First-principles data

Task: estimate the DFT-LDA result for AlGa2In2N5 (R3m, rhombohedral) (ε_[11-20] = +1%, uniaxial).
Answer: average electron effective mass 0.26 m₀

Q: What does GGA-PBEsol give for InScN2 (R-3m, rhombohedral)?
A: The average electron effective mass is 0.71 m₀.